r²SCAN gives Ir1 Pt5 (space group Cmmm) an absorption of a small sphere in water (400 to 700 nm) of 9.6 μm²/μm³ and an absorption of a small sphere in water (700 to 1350 nm) of 1.7 μm²/μm³.
r²SCAN predicts that Sc2Ga3Al3 (space group Pmmm) has an absorption of a small sphere in water (400 to 700 nm) of 8.8 μm²/μm³ and an absorption of a small sphere in water (700 to 1350 nm) of 4.9 μm²/μm³.